Calculated properties

Task: estimate the r2SCAN ΔSCF result for a metal with a share of the trapped electrons at interstitial H (charge -1; with two electrons trapped on metals) in amorphous InGaZnO4 of low density (5.24 g/cm³) (remark: not checked against measurements; a learned potential made the glass; without the cell's charged background, about 0.2 eV higher per unit of positive charge; some sites may ionize in a larger cell; some sites aren't minima in HSE06; most sites include a lasting rearrangement of the glass; most sites are probably less stable than at charge +1).
Answer: core-level In 3d binding-energy shift (relative to its element's mean in the defect-free film, mean over 35 sites where that is In) -0.39 eV, core-level In 3d binding-energy shift (relative to its element's mean in the defect-free film, lowest of 35 sites where that is In) -1.25 eV, core-level In 3d binding-energy shift (relative to its element's mean in the defect-free film, highest of 35 sites where that is In) 0.40 eV, core-level In 3d binding-energy shift (relative to its element's mean in the defect-free film, mean over the 20 sites where it's bonded to 3 O) -0.35 eV and core-level In 3d binding-energy shift (relative to its element's mean in the defect-free film, mean over the 13 sites where it's bonded to 4 O) -0.43 eV